substitutional carbon (C_O) with additional fluorine near the a-SiO2/a-InGaZnO4 heterointerface (1.7 angstroms inside the InGaZnO4 (amorphous) from interface 1) was studied in DFT (r2SCAN) (remark: one site in one model; includes a wider rearrangement of the stack; not checked against measurements), where its dissociation energy for release of a free F atom, defect charge q = +2 in both initial and final states equals 2.42 eV and its dissociation energy for release of a free F atom, defect charge q = +1 in both initial and final states equals 3.34 eV.
Within hybrid DFT (HSE06), the oxygen-vacancy–fluorine complex near the interface of m-HfO2(001) grown on a-SiO2 (d = 0.5 Å from interface 2 into m-HfO2) (remark: one site in one model; includes a wider rearrangement of the stack; not checked against measurements) is found to have a dissociation energy for release of a free F atom, defect charge q = +1 in both initial and final states of 6.31 eV, a dissociation energy for release of a free F atom, defect charge q = -1 in both initial and final states of 6.95 eV, a dissociation energy for release of a free F atom, defect charge q = -2 in both initial and final states of 7.34 eV, a binding energy (positive if bound) relative to a free F atom (Fermi level at the VBM of monoclinic HfO2) of 3.11 eV, a binding energy (positive if bound) relative to a free F atom (Fermi level at mid-gap of monoclinic HfO2) of 5.95 eV and a binding energy (positive if bound) relative to a free F atom (Fermi level at the CBM of monoclinic HfO2) of 7.28 eV.